Compound  Space group  System  Theory  Result
SnHg₂Cd₃Se₆  No. 5  on the lattice of SnHg2Zn3Se6  r²SCAN  average DOS within approximately ±0.4 eV of the Fermi level 0.134 states/eV per atom
Mo₃GaC₂  No. 194  -  HISS  average DOS within approximately ±0.4 eV of the Fermi level 0.523 states/eV per atom
Pt₂PdFe₉  No. 123  -1.5% uniaxial strain along [001], other dimensions held  r²SCAN  average DOS within approximately ±0.4 eV of the Fermi level 0.845 states/eV per atom; DOS spin polarization near E_F -68.36 %; maximum local spin moment 2.962 Bohr magnetons
TiV₃Mn₈  No. 115  -  GGA-PBEsol  average DOS within approximately ±0.4 eV of the Fermi level 1.479 states/eV per atom
AlSe₂  No. 205  -  DFT-LDA  average DOS within approximately ±0.4 eV of the Fermi level 0.611 states/eV per atom
D024 TiPt₃  No. 194  -  GGA-PBEsol  average DOS within approximately ±0.4 eV of the Fermi level 0.544 states/eV per atom
Pt₄Cu₅Al₃  No. 156  on the lattice of Ag4Cu5Al3  HISS+SOC  average DOS within approximately ±0.4 eV of the Fermi level 0.260 states/eV per atom
Ta₄ReTe₁₀  No. 8  -2% biaxial strain in the (001) plane  rVV10  average DOS within approximately ±0.4 eV of the Fermi level 0.546 states/eV per atom; energy difference ΔE with respect to the unstrained lattice 5.947 meV per atom; mean in-plane normal stress in the tension-positive convention -1.670 GPa
Al₃B₅N₅Sb₃  No. 156  -  r²SCAN  average DOS within approximately ±0.4 eV of the Fermi level 0.331 states/eV per atom
Mo₄GaTe₄Se₄  No. 216  -  DFT-LDA  average DOS within approximately ±0.4 eV of the Fermi level 0.629 states/eV per atom
Ag₂Sb₂MnSe₆  No. 5  C2 order with 44% unlike pairs  vdW-DF2  average DOS within approximately ±0.4 eV of the Fermi level 0.390 states/eV per atom; DOS spin polarization near E_F 41.16 %; maximum local spin moment 3.967 Bohr magnetons
C14 TiCr₂  No. 194  -0.75% biaxial strain in the (10-10) plane  DFT-LDA  average DOS within approximately ±0.4 eV of the Fermi level 0.775 states/eV per atom